clean Cu(110) surface, reaction HfCl4 → HfCl3* + Cl* at a full inhibitor layer of aniline (bound by aniline → C6H6N* + ½ H2; 3.7 per nm²), 1.08 nm² cell | optB88-vdW//r2SCAN+rVV10 (remark: not checked against measurements; from a constrained structure, not a true saddle; the inhibitors move aside, over an unknown barrier) | apparent barrier (transition state vs. separated reactants) 0.30 eV | ΔE‡ (from the adsorbed state) 0.97 eV | inhibitor-induced shift in transition-state energy (inhibited minus uninhibited surface, each at its best site) 1.51 eV
chlorinated (-111) surface of monoclinic HfO2 with terminal and bridging Cl coverages of 2.3 and 6.9 nm⁻², respectively, reaction Cl* + RuO4 → RuO4Cl* (bound by one of its O in the place of that Cl), 1.31 nm² cell, gas at 10 Pa | transition-state theory on rev-vdW-DF2//r2SCAN+rVV10 (remark: this method missed its lab check on sticking probabilities; includes the strain of a crowded layer) | Arrhenius activation energy E_a with the adsorbed state as initial state, T = 250 °C 1.13 eV | log10 of the surface reaction rate constant relative to the adsorbed state, k in s⁻¹, T = 250 °C 0.1 | log10 of the backward rate constant (s⁻¹) at 250 °C 10.1 | log10(r_fwd / s⁻¹) per site at 250 °C, reverse reaction neglected -9.1
TiN(100) (clean surface), reaction Ru(tmm)(CO)3 → Ru(tmm)(CO)2* + CO* (Ru(tmm)(CO)3 = tricarbonyl(trimethylenemethane)ruthenium) at a full inhibitor layer of methanesulfonic acid (bound by MeSO3H → CH3SO3* + ½ H2; 5.6 per nm²), 1.78 nm² cell | r2SCAN+rVV10 (remark: not checked against measurements; a surface atom is drawn up, over an unknown barrier; from a constrained structure, not a true saddle; its electronic state is in doubt) | apparent barrier (transition state vs. separated reactants) 5.59 eV | ΔE‡ (from the adsorbed state) 6.00 eV | inhibitor-induced shift in transition-state energy (inhibited minus uninhibited surface, each at its best site) 6.36 eV
clean W(110) surface, reaction HfCp(NMe2)3 → C11H22HfN3* + H* (by C-H scission; HfCp(NMe2)3 = (cyclopentadienyl)tris(dimethylamido)hafnium) at a full inhibitor layer of 1-octanethiol (bound by OctSH → C8H17S* + ½ H2; 6.1 per nm²), 1.48 nm² cell, gas at 10 Pa | transition-state theory on rev-vdW-DF2//r2SCAN+rVV10 (remark: not checked against measurements; from a constrained structure, not a true saddle; the inhibitors move aside, over an unknown barrier; with estimated vibrations) | log10 of the surface reaction rate constant relative to the adsorbed state, k in s⁻¹, T = 250 °C -125.2
silicon (100)-(2×1) surface in which every dimer carries one NH2 group and one hydrogen atom (NH2 always on the same side of the row), RuO4 adsorbed, 1.18 nm² cell | rev-vdW-DF2//r2SCAN+rVV10 (remark: not checked against measurements; a lower, reacted state exists; an electron probably moves on adsorption) | adsorption energy for molecular (undissociated) adsorption, negative if favorable -0.67 eV
non-crystalline Si3N4 with 4.3 surface NH2 and 4.3 surface NH per square nanometer, reaction N-H* + Co(iPr-amd)2 → N-Co(iPr-amd)* + HiPr-amd (Co(iPr-amd)2 = bis(N,N'-diisopropylacetamidinato)cobalt), 2.33 nm² cell, gas at 10 Pa | transition-state theory on optB88-vdW//r2SCAN+rVV10 (remark: not checked against measurements; its edge-sharing tetrahedra may be unusually reactive; one patch of a glass that a learned potential made; the slab has a lower form) | Arrhenius activation energy for product desorption into the gas phase at 250 °C 1.15 eV | 250 °C desorption rate constant of the gaseous product, as log10(k/s⁻¹) 8.2
model of the native oxide film on cobalt, wurtzite CoO(0001) with bridging OH at a surface density of 5.7 nm⁻², tetrakis(dimethylamido)hafnium adsorbed on a full inhibitor layer of 3-hexyne (bound by hexyne + H* → C6H11*; 2.8 per nm²), less one molecule per cell,, 1.40 nm² cell | optB88-vdW//r2SCAN+rVV10 (remark: not checked against measurements; it binds more strongly between the inhibitors; this method nearly closes the oxide's gap) | adsorption energy for molecular (undissociated) adsorption, negative if favorable -1.19 eV
dried amorphous SiO2, with strained, exposed Si and 1.4 free OH per nm², reaction HfCl4 → HfCl3* + Cl* at a full inhibitor layer of (dimethylamino)trimethylsilane (bound by SiMe3(NMe2) → SiC3H9* + C2H6N*; 0.7 per nm²), 1.45 nm² cell | HSE06-D3(BJ)//r2SCAN+rVV10 (remark: not checked against measurements; one patch of a glass that a learned potential made; the slab has a lower form) | apparent barrier (transition state vs. separated reactants) -0.27 eV | ΔE‡ (from the adsorbed state) 0.80 eV | inhibitor-induced shift in transition-state energy (inhibited minus uninhibited surface, each at its best site) 0.83 eV | reaction energy with the products still adsorbed, referenced to the separated reactants -1.53 eV